Calculated properties

[rev-vdW-DF2//r2SCAN+rVV10] amorphous SiO₂ with a free OH coverage of 1.4 per nm², reaction Si(dmae)2* + Hdmae(g) → Si(dmae)3* + H* (on O) (dmae = 2-dimethylaminoethoxide) at a top Si atom (originally bonded to 4 O), 1.45 nm² supercell (remark: not checked against measurements; a state is an ion pair, not a neutral adsorbed molecule; a state may be metastable; another Si also takes a fifth neighbour, which the equation doesn't show; crowded by its periodic images; one patch of a glass that a learned potential made; the site is in a strained three-membered ring; the surface is metastable, as it has a lower form): ΔE of ligand uptake = -0.99 eV
[r2SCAN] Zn on Ru's site in amorphous Ru70Ta30, mean over sites (remark: not checked against measurements; a learned potential made the glass): substitutional energy with respect to bulk zinc and bulk ruthenium = 0.08 eV
[optB86b-vdW on r2SCAN geometries] hexagonal Ti₂AlN [P6₃/mmc, no. 194], beryllium diffusion via vacancies, occupying the Al lattice site, associated with a missing Al atom (remark: not checked against measurements; activation energies built on it missed their lab check): barrier to migration parallel to the (001) plane = 0.75 eV, energy of the highest solute–vacancy exchange transition state above the lowest-energy solute–vacancy pair = 0.70 eV
[r2SCAN] hexagonal La2O3 [P-3m1], C on O's site, net spin 2 μB at charge +2 and 1 μB at charge +1 (remark: one charge is never the lowest (negative U); the host also self-traps holes; such energies were too low in their lab check): vertical emission energy for recombination of a valence band hole with the defect in charge state +1 = 1.32 eV, vertical absorption energy for exciting a valence band electron to the defect at charge +2 = 3.24 eV
[PBEsol on HSE06 geometries] 4H-silicon carbide, vacancy-scandium pair (v_C–Sc_Si), 4H polytype, charge 0, spin 1/2, on the hexagonal site of C and the quasi-cubic site of Si, about Cs symmetry, nucleus: Sc with 4 C at 2.13 to 2.91 Å, part of the defect, 2.84 Å from the atom with the most spin (remark: not checked against measurements): ⁴⁵Sc quadrupolar coupling constant C_Q = -6.14 MHz
[r2SCAN] amorphous InGaZnO_x (In/Ga/Zn molar ratio 4/1/1), In atom (bonded to 5 O; 2.66 Å from the defect) at an O vacancy (charge +2; the missing O was bonded to 4 In; nearest metals In at 2.0 Å, In at 2.6 Å, In at 2.6 Å, In at 2.7 Å and In at 3.6 Å) (remark: not checked against measurements; a learned potential made the glass; includes a lasting rearrangement of the glass; without the cell's charged background, about 0.2 eV higher per unit of positive charge; with the core hole its sign may differ): initial-state ΔBE(In 1s) vs. the In mean in the defect-free film = 0.37 eV, initial-state indium 1s core-electron binding energy minus that of the same atom without the defect = 0.17 eV
[r2SCAN] tetragonal Ta₄N₃ [I4/mmm, no. 139], fluorine in an interstitial position, 1 bar F₂ atmosphere, in the absence of compound formation (remark: not checked against measurements): log₁₀ c_eq (dissolved F atoms per host atom, T = 100 °C) = -5.2, log₁₀ c_eq (dissolved F atoms per host atom, T = 400 °C) = -4.7, log₁₀ c_eq (dissolved F atoms per host atom, T = 800 °C) = -4.4
[PBEsol + transition-state theory with r2SCAN vibrations] tetragonal molybdenum disilicide [I4/mmm, no. 139], stoichiometric compound (remark: the same calculation in r2SCAN missed its lab check on diffusion in compounds; may not be converged with the cell's size; a lower path may exist): E_a(Mo, ⊥ c, 300 °C) for net transport, non-tracer = 6.73 eV, log10 D of Mo (D in cm²/s, net transport, not tracer) at 100 °C, perpendicular to the c axis = -89.8, log10 D of Mo (D in cm²/s, net transport, not tracer) at 300 °C, perpendicular to the c axis = -58.1, log10 D of Mo (D in cm²/s, net transport, not tracer) at 400 °C, perpendicular to the c axis = -49.3
[r2SCAN + harmonic transition-state theory] a regular Si-Si bond near the interface of SiO2 on relaxed Si0.25Ge0.75(001), 0.7 Å into the Si0.25Ge0.75 from interface 2, total charge 0, reaction: Si-Si + NH3 → Si-NH2 + H-Si (remark: one path at one site in one model; an end point may not be fully relaxed; only H's modes are counted; no tunnelling; not checked against measurements): ratio of reverse rate constants for H and D, k_r(H)/k_r(D), at 125 °C = 1.8, ratio of reverse rate constants for H and D, k_r(H)/k_r(D), at 400 °C = 1.6
[TASK on r2SCAN geometries] InGaZnO4 (R3m) with Sb on 4% of the Zn sites (4.9×10²⁰ cm⁻³), crystal with Ga and Zn in separate layers, periodic array of neutral dopants, at the undoped r2SCAN lattice, site symmetry m, no spin-orbit coupling (remark: the same calculation in HSE06 missed its lab check): theoretical Δ(E_C − E_V) of the pristine host with the same density n of jellium-compensated electrons = -0.011 eV, optical gap widening in a charged cell of the undoped host with as many extra electrons and a uniform positive background = 0.714 eV, conductivity effective mass of the undoped host with an equal electron concentration in jellium = 0.367 mₑ, bare free-carrier plasmon energy of the impurity-free host with the same number of added electrons in jellium = 1.36 eV
[harmonic transition-state theory on rev-vdW-DF2] reaction Co(acac)2* → Co(CH3C(O)CHC(CH2)O)(acac)* + H* on Si-terminated CoSi2(111) precovered with 16.1 Si per nm², 1.49 nm² cell, acac: acetylacetonate (remark: this method missed its lab check on clean surfaces' barriers; may be too fast, as any rise to the separated fragments isn't counted): 200 °C forward rate constant, log10(k/s⁻¹) = 2.6, 300 °C forward rate constant, log10(k/s⁻¹) = 4.2, 400 °C forward rate constant, log10(k/s⁻¹) = 5.4, log10 of the reactive uptake coefficient per gas-surface collision at T = 300 °C = 0.0
[DLPNO-CCSD(T)/CBS//B3LYP-D4 plus ωB97M-V/SMD solvation] aqueous-phase water attack that cleaves the Si-O bond of a low-k carbon-doped oxide model (the Si(CH₃)₃-OH cluster), 3 additional explicit water molecules, pure water, direct pathway without an adduct (remark: this method missed its lab check): ΔG‡(25 °C, largest rise from reactants or any earlier minimum) = 170.8 kJ/mol, per-bond log10 TST rate (rate in s⁻¹) in water alone at T = 25 °C = -17.1